DFT results

Q: What does rev-vdW-DF2 give for a single Mg adatom on α-cristobalite SiO2(101) with 4.9 single silanols per nm² (adsorption only, no surface reaction) (remark: the same calculation in r2SCAN+rVV10 missed its lab check)?
A: The binding energy against the free atom (positive if bound) is 0.16 eV.